DFT results

[optB88-vdW] TaAu2 in I4/mmm: ΔEf = -0.01 eV/atom
[LDA] CsSnTeS2 in P1, #1 (remark: doubtful: it includes the strain energy of another functional's geometry): ΔEf = -0.65 eV/atom
[PBEsol+D3(BJ)] ordered InP0.5Sb0.5 in I-42d, #122 (remark: doubtful: it includes the strain energy of another functional's geometry): ΔEf = -0.05 eV/atom
[HSE06] ordered Rb0.5K1.5S in P-4m2, #115: ΔEf = -1.11 eV/atom
[HSE06] NbWAl in I4mm, #107 (remark: doubtful: it includes the strain energy of another functional's geometry): ΔEf = -0.14 eV/atom
[r²SCAN-L] LaAuAgGe2 in I-4m2 (remark: doubtful: it includes the strain energy of another functional's geometry): ΔEf = -0.53 eV/atom
[MS2] ZrPdCuSn in F-43m, #216 (remark: doubtful: it includes the strain energy of another functional's geometry): ΔEf = -0.58 eV/atom
[HSE06] SnSiC in Imm2, #44: ΔEf = 0.64 eV/atom
[PBEsol] BaSr3N4Cl2 in P1, #1: ΔEf = -1.30 eV/atom
[PBEsol] HfTiZn in P4/nmm, #129: ΔEf = -0.16 eV/atom
[r2SCAN] Ni5PtCu4Ga2 in C2/m, #12: ΔEf = -0.17 eV/atom
[LDA] Ti2Se3 in R-3c, #167 (remark: doubtful: it includes the strain energy of another functional's geometry): ΔEf = -1.16 eV/atom